compound; symmetry; case; theory; remark; result
alpha-quartz GeO₂; P3₁21, trigonal; yttrium-for-germanium substitution paired with a nitrogen-for-oxygen substitution, lowest-energy configuration for each charge state; hybrid DFT (HSE06); "the pair may not be bound; the supercell may bias an open shell's anisotropy; a charge isn't stable at this strain; not checked against measurements"; change in formation energy at -2% biaxial strain in the (001) plane (charge -1, Fermi level at the valence band top) 164 meV
amorphous indium gallium zinc oxide with an atomic ratio of In:Ga:Zn = 1:4:1; -; "O atom (neighbours Ga at 1.83 Å (which has 4 O), Ga at 1.92 Å (5 O), In at 2.12 Å (6 O); 3.65 Å from the defect) at an O vacancy (charge 0; the missing O was bonded to 1 In and 2 Ga; nearest metals In at 1.2 Å, Ga at 1.6 Å, Ga at 3.2 Å, Ga at 3.3 Å and Ga at 3.4 Å)"; LAK ΔSCF on r2SCAN geometries; "not checked against measurements; a learned potential made the glass; includes a lasting rearrangement of the glass"; core-level O 1s binding-energy shift (relative to its element's mean in the defect-free film) 0.15 eV
cyclo[CH(SiI)CHCHCHCH] adsorbed on Mo/Si-terminated tetragonal MoSi₂(110); -; -; r2SCAN+rVV10//rev-vdW-DF2; "the same calculation in rev-vdW-DF2 missed its lab check; some starts fell apart, so it may be short-lived"; formation energy (against HI(g), SiH4(g), CH4(g) and H2(g)) 3.38 eV
amorphous In-Ga-Zn oxide (In:Ga:Zn = 2:1:1); -; "O atom (bonded to 3 In and 1 Zn; 2.80 Å from the defect) at an O vacancy with one H 2.6 Å away (charge -1; as H on metal; the missing O was bonded to 3 In; the metals nearest to the vacant site are In at 1.7 Å, In at 1.8 Å, In at 2.3 Å, In at 3.1 Å and Ga at 3.4 Å)"; DFT (r2SCAN); "such values missed their lab check; a learned potential made the glass; it may ionize in a larger cell; metals trap two of the electrons, and in HSE06 such forms are almost never as stable as charge +1; the sign means little, as η is near 1"; "quadrupole coupling C_Q of ¹⁷O -1.15 MHz; field-gradient asymmetry η 0.94"
reaction Rh(CH2CHCH2)(CO)2* → Rh(CH2CHCH2)(CO)* + CO* on Si-terminated MnP-type RhSi(011) (axes b < a < c) precovered with 20.2 Rh per nm²; -; 1.58 nm² surface supercell; rev-vdW-DF2; "this method missed its lab check on clean surfaces' barriers; an adsorbed state may be short-lived; it may split as it lands; the surface itself rearranges"; activation barrier from the adsorbed reactant 0.18 eV
Fe 3-mer on clean Ge(100) reconstructed p(2×2) with buckled dimers; -; minimum-energy geometry found, adsorbate–surface reaction allowed; r2SCAN+rVV10; "this method missed its lab check; may include a change of the surface itself; an atom lies within the surface; the lowest form lies wholly beneath the top layer; it reacts with the surface, and a lower structure may well be missing"; "binding energy per atom against isolated adatoms (positive if bound) -0.09 eV; energy per atom relative to the bulk metal 0.81 eV; binding energy per atom against free atoms (positive if bound) 4.07 eV"
reconstructed SrO-terminated tetragonal SrTiO₃(001) after hydroxylation, with bridging OH on two Sr and lattice OH, in which 0.8 OH per nm² have been replaced by Br; -; surface unit cell of 1.21 nm²; HSE06//r2SCAN+rVV10; -; "highest occupied level of the slab's upper half (relative to vacuum) -6.50 eV; lowest unoccupied level of the slab's upper half (relative to vacuum) -2.81 eV"
amorphous In-Ga-O with In:Ga = 1:1; -; "In atom (bonded to 4 O and 1 H; to 5 O without the defect; 1.84 Å from the defect) at an O vacancy holding one H (charge +1; as H on metal; the missing O was bonded to 1 In and 2 Ga; nearest metals Ga at 1.6 Å, In at 2.1 Å, Ga at 2.1 Å, In at 3.5 Å and Ga at 3.7 Å)"; LAK on r2SCAN geometries; "such values missed their lab check, which had only other elements; a learned potential made the glass"; quadrupole coupling C_Q of ¹¹⁵In 244 MHz
amorphous In-Ga-O with In:Ga = 1:2; -; "O atom (neighbours Ga at 1.86 Å (which has 4 O), Ga at 1.87 Å (5 O), Ga at 1.91 Å (4 O); 3.06 Å from the defect) at an O vacancy (charge +2; the missing O was bonded to 2 Ga; nearest metals Ga at 1.9 Å, Ga at 2.7 Å, Ga at 2.8 Å, In at 2.8 Å and Ga at 3.1 Å)"; DFT (r2SCAN); "such values missed their lab check; a learned potential made the glass"; "quadrupole coupling C_Q of ¹⁷O 4.54 MHz; field-gradient asymmetry η 0.33"
boundary diffusion of Re in hcp Ru along the (11-21)[1-100] symmetric tilt boundary; -; -; DFT (r2SCAN); this method missed its lab check; "migration barrier of the pair of substitutional Re and a vacancy on Ru sites (along [1-100]) 1.50 eV; migration barrier of the pair of substitutional Re and a vacancy on Ru sites (along [11-2-6]) 1.56 eV"
wurtzite GaN; P63mc; F on N's site next to interstitial H, net spin 0 μB at charge +3 and 1 μB at charge +2; r2SCAN + one-dimensional multiphonon theory with HSE06 coupling; "one charge is never the lowest (negative U); the pair isn't bound at some charges; one vibration describes it poorly; from an extrapolated curve; near or past the s-wave limit, so it only shows fast capture; such values missed their lab check badly, and real capture can be far faster"; direct multiphonon capture cross-section at 300 K (electron capture at charge +3) 7.5e-13 cm²
hydroxylated m-HfO₂(-111) with 2.3 terminal and 2.3 bridging OH groups per nm²; -; "band of the bend of OH bonded to two Hf (mixed with the Hf-O stretch of OH bonded to Hf; the 5th highest in wavenumber of 7 such; one mode per cell) at the reacting site before the step O-H* + O-Hf(OH)3* → (O)2Hf(OH)2* + H2O (earlier: HfCl4 binds at O-H and loses Cl as HCl, then H2O replaces the grafted group's Cl with OH, releasing HCl (three times)), 1.3 nm² supercell"; rev-vdW-DF2; not checked against measurements; infrared intensity (per cell, field normal to the surface) 110 km/mol
diamond cubic Si; Fd-3m, cubic; substitutional platinum impurity paired with a substitutional boron impurity, lowest-energy configuration for each charge state; hybrid DFT (HSE06); -; "change in formation energy at a hydrostatic volume change of -1.5% (charge +1, Fermi level at the valence band top) -180 meV; change in formation energy at a hydrostatic volume change of +1.5% (charge +1, Fermi level at the valence band top) 172 meV; change in formation energy at -2% biaxial strain in the (001) plane in the most favourable orientation (charge +1, Fermi level at the valence band top) -237 meV; change in formation energy at +2% biaxial strain in the (001) plane in the most favourable orientation (charge +1, Fermi level at the valence band top) 430 meV; change in formation energy at -1% strain under uniaxial stress along [110] in the most favourable orientation (charge +1, Fermi level at the valence band top) 0 meV; change in formation energy at +1% strain under uniaxial stress along [110] in the most favourable orientation (charge +1, Fermi level at the valence band top) 102 meV"
Ta₂N; P-3m1, trigonal; unsupported nanowire of diameter 0.62 nm with its axis along [10-10], made, 12 atoms per unit cell, composition Ta₈N₄; DFT (r2SCAN); "not checked against measurements; magnetic here, unlike the bulk, perhaps spuriously"; "excess energy over the bulk crystal (0 K) 1.803 eV/atom; excess energy per nominal surface area (0 K) 3.35 J/m²"
α-cristobalite SiO₂(101) with a single-silanol surface concentration of 4.9 × 10¹⁴ cm⁻²; -; "reaction O-WF5* + tBuOH → O-WF4(OtBu)* + HF (co-reactant's ligand exchange; following O-H* + WF6 → O-WF5* + HF; the grafted W is bonded to one O of the surface), 1.63 nm² surface cell"; rev-vdW-DF2//r2SCAN+rVV10; "r2SCAN+rVV10 missed its lab check on barriers; a higher saddle may lie on the way"; "activation barrier (from the adsorbed state) 1.10 eV; transition-state energy (relative to the separated reactants) 0.16 eV; reverse barrier (from the adsorbed products) 0.75 eV"
amorphous indium gallium zinc oxide with an atomic ratio of In:Ga:Zn = 1:1:4; -; "O atom (neighbours Zn at 1.93 Å (which has 4 O), Zn at 2.04 Å (5 O), Zn at 2.05 Å (5 O), Zn at 2.14 Å (5 O); 2.7 Å from the defect) at interstitial H (charge -1; as H on metal; nearest metals Zn at 1.6 Å, Zn at 1.8 Å, Zn at 2.7 Å, Zn at 3.0 Å and Ga at 3.1 Å)"; DFT (r2SCAN); "such values missed their lab check; a learned potential made the glass; usually not the lowest form at this charge"; "quadrupole coupling C_Q of ¹⁷O 2.72 MHz; field-gradient asymmetry η 0.72"